Calculated properties

- pristine (001) facet of m-HfO2, surface Hf atom (bonded to 6 O; 0.8 Å below the adsorbate-free surface's top heavy atom) beside intact adsorbed SiMe3Cl, coverage = 0.95/nm2: r2SCAN ΔSCF on r2SCAN+rVV10 geometries (remark: its lab check passed, but had no case like this; the surface is metastable, as it has a lower form; at best metastable, as a reacted form is lower; a bond of the surface opens; less sure for a transition metal in a compound) ΔBE(Hf 4f7/2) vs. the substrate peak -0.21 eV, ΔBE_initial(Hf 4f7/2) vs. substrate peak -0.34 eV, ΔBE_final(Hf 4f7/2) vs. substrate peak 0.13 eV